Computed values

1. gamma-Co2SiO4: PBE density of states within about 0.4 eV of the Fermi level 0.596 states/eV per atom, spin polarisation near the Fermi level -97.96 %, largest spin moment on one atom 2.593 μB [experimental value: Co2SiO4 (Pnma): ordered moment 3.9 μB (for Co, 4.2 K, Co1 (4a) site, neutron diffraction)]
2. lautite (CuAsS), +1% biaxial strain in the (010) plane: PBE density of states within about 0.4 eV of the Fermi level 0.098 states/eV per atom, energy relative to the unstrained cell 1.403 meV/atom, mean in-plane stress, positive in tension 1.208 GPa